Calculated properties

- Y4NSe2S [P2/m, #10]: r2SCAN C44 77.6 GPa, C55 70.0 GPa, C66 68.0 GPa, C15 -20.4 GPa, C25 22.8 GPa, C35 -0.7 GPa
- HgSiSe2 [I4/mcm, #140]: HSE06 calculated band gap Eg 0.00 eV
- ZnAu3Sr2 [Fmmm, #69]: r2SCAN plasma energy ħω_p 5.00 eV, √⟨v_F²⟩ 6.99 ×10⁵ m/s, interconnect figure of merit ρλ 15.0 ×10⁻¹⁶ Ω m², smallest intraband plasma frequency 4.08 eV, largest principal value of ωp 5.42 eV, best-axis ρλ 13.0 ×10⁻¹⁶ Ω m²
- Ni5LaSi2 [Immm, #71]: r2SCAN density of states at the Fermi level 0.51 per eV per atom
- SnNaRb2OF5 [I4mm, #107]: r2SCAN effective hole mass parallel to the ab plane 3.0 m₀, hole effective mass along the c axis 10 m₀
- Co7Ti5 [P-3m1, #164]: r2SCAN logarithmic derivative of the magnetic moment with respect to volume 2.53, incompressibility K 162 GPa
- ordered TiSe1.5S0.5 [Pm, #6]: r2SCAN+rVV10 avg. Bader vol. (Ti) 9.3 Å3, avg. Bader vol. (Se) 28.1 Å3, avg. Bader vol. (S) 25.7 Å3
- Na2TlMnCl6 [R3]: r2SCAN+U+rVV10 magnetic moment 0.00 μB per atom